First-principles data

We ran r2SCAN+rVV10 on the reaction HexSH → C6H13S* + H* (by S-H scission; HexSH = hexanethiol) on Cu (111), bare (0.88 nm² of surface per supercell) (remark: this method missed its lab check on barriers) and found that its ΔE‡ relative to the separated reactants is -0.98 eV. When the reaction O-[C4H12NSi]* + MoF6 → O-MoF5* + [C4H12NSi]F at a full inhibitor layer of bis(dimethylamino)dimethylsilane (bound by SiMe2(NMe2)2 + H* → SiC4H12N* + C2H7N; 1.8 per nm²), less one molecule per cell, on a-Al₂O₃ with a surface OH coverage of 7.2 per nm² (1.11 nm² of surface per supercell) is calculated with r2SCAN+rVV10 (remark: not checked against measurements; from a constrained structure, not a true saddle; one patch of a glass that a learned potential made; the slab has a lower form), the ΔE‡ relative to the separated reactants is -0.23 eV and the activation energy Ea referenced to the adsorbed state is 1.03 eV. When the reaction [C2H3O2]* + HfI4 → I* + [C2H3O2]HfI3 at a full inhibitor layer of acetic acid (bound by AcOH + OH* → C2H3O2* + H2O; 3.4 per nm²) on a-SiO₂ with a surface OH coverage of 4.1 per nm² (1.45 nm² of surface per supercell) is calculated with rev-vdW-DF2//r2SCAN+rVV10 (remark: not checked against measurements; one patch of a glass that a learned potential made; the slab has a lower form), the ΔE‡ relative to the separated reactants is 0.58 eV, the activation energy Ea referenced to the adsorbed state is 1.80 eV, the ΔEr for forming the adsorbed products from the non-interacting reactants is -0.50 eV and the energy of the separated products relative to the separated reactants is 0.23 eV. We ran r2SCAN+rVV10 on the reaction O-H* + Ru(tmm)(CO)3 → O-Ru(CO)3(tmm·H)* (Ru(tmm)(CO)3 = tricarbonyl(trimethylenemethane)ruthenium) at a full inhibitor layer of trimethoxy(propyl)silane (bound by Si(nPr)(OMe)3 + H* → SiC5H13O2* + CH4O; 1.8 per nm²), less one molecule per cell, on TiN(111) covered by a complete O layer continuing the N sublattice, with H on one third of the O atoms (1.62 nm² of surface per supercell) (remark: not checked against measurements; from a constrained structure, not a true saddle) and found that its ΔE‡ relative to the separated reactants is -0.39 eV, its activation energy Ea referenced to the adsorbed state is 0.44 eV and its change in transition-state energy due to the inhibitor (inhibited − uninhibited, most favorable site on each) is -1.23 eV. When the reaction O-H* + HfCl4 → O-HfCl3* + HCl at a full inhibitor layer of ethanol (bound by EtOH + OH* → C2H5O* + H2O; 4.7 per nm²), less one molecule per cell, on a-Ta₂O₅ with a surface OH coverage of 4.7 per nm² (1.27 nm² of surface per supercell) is calculated with rev-vdW-DF2//r2SCAN+rVV10 (remark: not checked against measurements; one patch of a glass that a learned potential made; the slab has a lower form), the ΔE‡ relative to the separated reactants is -0.76 eV, the activation energy Ea referenced to the adsorbed state is 0.26 eV, the change in transition-state energy due to the inhibitor (inhibited − uninhibited, most favorable site on each) is 0.38 eV, the ΔEr for forming the adsorbed products from the non-interacting reactants is -1.21 eV and the energy of the separated products relative to the separated reactants is -1.21 eV. We ran optB88-vdW//r2SCAN+rVV10 on the reaction [C11H19O2]* + MoO2Cl2 → Cl* + [C11H19O2]MoO2Cl at a full inhibitor layer of 2,2,6,6-tetramethyl-3,5-heptanedione (enol) (bound by Hthd + NH2* → C11H19O2* + NH3; 1.7 per nm²), less one molecule per cell, on amorphous Si₃N₄ with surface densities of 4.3 NH₂ and 4.3 NH per nm² (1.16 nm² of surface per supercell) (remark: not checked against measurements; its edge-sharing tetrahedra may be unusually reactive; one patch of a glass that a learned potential made; the reference layer relaxed to a lower form; the slab has a lower form) and found that its ΔE‡ relative to the separated reactants is 1.61 eV, its activation energy Ea referenced to the adsorbed state is 2.80 eV, its ΔEr for forming the adsorbed products from the non-interacting reactants is -1.25 eV and its energy of the separated products relative to the separated reactants is 0.22 eV. When the reaction Si-O + HBr → Si-Br + H-O of one molecule with one Si-O bond in phosphosilicate glass (PSG) with P:Si = 1:8 (Si₃₂P₄O₇₄ model) (single reaction site picked for a low TS: breaking bond 1.63 Å, first shell of attacked Si 4 O, first shell of leaving O 2 Si, angle at leaving atom 127°) is calculated with PBE0-D3(BJ) on r2SCAN+rVV10 geometries (remark: barely checked against measurements; the glass is a bond-switching model; probably about 0.2 eV too low, to judge by coupled cluster on molecules), the relative TS energy ΔETS (w.r.t. the gas-phase reactant and guest-free glass) is 0.55 eV and the activation energy relative to the molecule's lowest-energy state next to the bond is 0.90 eV. We ran r2SCAN+rVV10 on the reaction B-N + H2 → B-H + H-N of one molecule with one B-N bond in amorphous BN with sp² bonding (one scissile bond of 1.48 Å selected for a low-lying transition state, with 3 N around the target B and 3 B around the leaving N, whose other bonds are at 102° and 143° to it) (remark: barely checked against measurements; the glass is a bond-switching model; probably about 0.2 eV too low, to judge by coupled cluster on molecules; the highest of 3 saddles; the H passes by way of another atom) and found that its relative TS energy ΔETS (w.r.t. the gas-phase reactant and guest-free glass) is 0.19 eV and its activation energy relative to the molecule's lowest-energy state next to the bond is 0.37 eV. We ran r2SCAN+rVV10 on the reaction O-[C3H9Si]* + HfCl4 → O-HfCl3* + [C3H9Si]Cl at a full inhibitor layer of (dimethylamino)trimethylsilane (bound by SiMe3(NMe2) + H* → SiC3H9* + C2H7N; 2.5 per nm²) on model ruthenium native oxide, disordered RuO₂ on Ru(0001), OH density 3.8 per nm² (1.57 nm² of surface per supercell) (remark: not checked against measurements; one patch of a glass that a learned potential made) and found that its ΔE‡ relative to the separated reactants is 1.79 eV, its activation energy Ea referenced to the adsorbed state is 2.24 eV, its ΔEr for forming the adsorbed products from the non-interacting reactants is -0.52 eV and its energy of the separated products relative to the separated reactants is -0.66 eV. When the reaction [C2H3O2]* + MoO2Cl2 → Cl* + [C2H3O2]MoO2Cl* at a full inhibitor layer of acetic acid (bound by AcOH + OH* → C2H3O2* + H2O; 4.1 per nm²), less one molecule per cell, on a-TiO₂ with a surface OH coverage of 4.1 per nm² (1.46 nm² of surface per supercell) is calculated with ωB97M-V//r2SCAN+rVV10 (remark: not checked against measurements; from a constrained structure, not a true saddle; one patch of a glass that a learned potential made), the ΔE‡ relative to the separated reactants is -0.30 eV and the activation energy Ea referenced to the adsorbed state is 0.68 eV. When the reaction O-H* + Ru(tmm)(CO)3 → O-Ru(CO)3(tmm·H)* (Ru(tmm)(CO)3 = tricarbonyl(trimethylenemethane)ruthenium) at a full inhibitor layer of trimethoxy(propyl)silane (bound by Si(nPr)(OMe)3 + H* → SiC5H13O2* + CH4O; 2.0 per nm²), less one molecule per cell, on amorphous WO₃ with 4.1 OH/nm² (model of the native oxide on W) (1.46 nm² of surface per supercell) is calculated with optB88-vdW//r2SCAN+rVV10 (remark: not checked against measurements; an unconfirmed saddle; one patch of a glass that a learned potential made), the ΔE‡ relative to the separated reactants is -0.09 eV, the activation energy Ea referenced to the adsorbed state is 0.97 eV and the change in transition-state energy due to the inhibitor (inhibited − uninhibited, most favorable site on each) is -0.21 eV. We ran rev-vdW-DF2//r2SCAN+rVV10 on the reaction Si2Cl6 → Si(SiCl3)Cl2* + Cl* at a full inhibitor layer of (dimethylamino)trimethylsilane (bound by SiMe3(NMe2) → SiC5H14N* + ½ H2; 2.0 per nm²) on W (110), bare (1.48 nm² of surface per supercell) (remark: not checked against measurements; from a constrained structure, not a true saddle; the inhibitors move aside, over an unknown barrier; the top may be a constrained point on the way into the layer) and found that its ΔE‡ relative to the separated reactants is 0.57 eV and its change in transition-state energy due to the inhibitor (inhibited − uninhibited, most favorable site on each) is 1.13 eV.